Computed values

compound	case	method	remark	Fermi-contact term A<sub>iso</sub> for Al-27, atom of highest spin density, q = +1 [MHz]
O-vacancy defect close to the Al<sub>2</sub>O<sub>3</sub> (amorphous)/ZnO(11-20) heterointerface	d = 0.8 Å from interface 2 into a-Al<sub>2</sub>O<sub>3</sub>, first shell 2 Al / 1 Zn	HSE	one site in one model; this method missed its lab check	576.2